Formula & Space group & Functional & Result \\
\hline
sodium scandium sulfide (NaSc4S5) & Immm, orthorhombic & r2SCAN & elongation of the equilibrium shape 1.09; flatness of the equilibrium shape 1.02; share of the equilibrium shape on its main form of face 56 %; mean surface energy of the equilibrium shape 0.574 J/m²; formation energy of a 5 nm particle -1.968 eV per atom; sphericity of the equilibrium shape 0.83 \\
AgCuCdSiS$_{4}$ & Pc, no. 7 & HSE06 & calculated least direct gap 2.26 eV \\